Simulation summary

Crystal & Symmetry & Functional & Closest Hf–Rh contact distance [Å] & Closest Rh–Zn contact distance [Å] & Closest Mg–Rh contact distance [Å] \\
\hline
rhombohedral ordered Mg$_{0.5}$Zn$_{0.5}$HfRh$_{2}$ & R-3m, No. 166 & DFT (r2SCAN) & 2.68 & 2.71 & 2.72 \\